First-principles data

* AlGa2InO6 in R3, rhombohedral: GGA-PBE formation energy from the elements -2.00 eV per atom
* GaAl$_{2}$Sb$_{3}$, (11-20) film, thickness ≈ 9 Å, indexed as {110} in the underlying cubic cell: r²SCAN computed min. direct gap 1.343 eV
* Mo$_{2}$As$_{2}$O(0001) surface in R$\bar{3}$m, rhombohedral, t$_{film}$ = 6.3 Å: r²SCAN (remark: doubtful: it includes the strain energy of another functional's geometry) surface formation energy 0.71 J/m^2
* TiSe$_{2}$O$_{6}$ in P2$_{1}$/c, monoclinic, Ta-for-Ti substitution ($\mathrm{Ta_{Ti}}$), substitution level 1/4: GGA-PBE energy of substitution 0.88 eV
* In$_{4}$P$_{2}$AsSb(010) surface in Cm, monoclinic, t$_{film}$ = 10.7 Å: GGA-PBE ionization potential 4.78 eV
* CsCl-type VFe: r²SCAN (remark: doubtful) magnetic moment per atom 0.42 Bohr magnetons per atom [experimental value: saturation moment per atom 0.49 μB (CuZn type, 0 K, ordered state)]
* SnSSe, sheet: PBE+D3(BJ) (remark: doubtful) electron affinity χ 5.24 eV
* Pb2SSe in R-3m, (11-20) surface, 8.6 Å film: HSE06@PBE electron affinity χ 3.28 eV